{"formula": "Ni2CrZn5O8", "sg": "#123", "xc": "PBEsol", "remark": "without LO-TO splitting", "highest optical phonon frequency at Γ [cm⁻¹]": 480}
{"formula": "CsMnBr3", "sg": "P63/mmc", "experiment": "ordered moment = 3.5 μB (CsNiCl3 type, for Mn, 4.5 K)", "xc": "AM05+U+SOC", "remark": "not the ground state", "maximum local spin moment [Bohr magnetons]": 4.602, "max. abs. orbital moment on a single atom [Bohr magnetons]": 0.007}
{"formula": "C6H8O2", "sg": "#15", "case": "at a pressure of 2 GPa", "xc": "r²SCAN+D3(BJ)", "remark": "doubtful: two programs disagree under rVV10", "(V − V0)/V0 [%]": -11.07}
{"formula": "Y4SeO2", "sg": "#166", "xc": "HSE06", "V/N [Å³ per atom]": 19.5}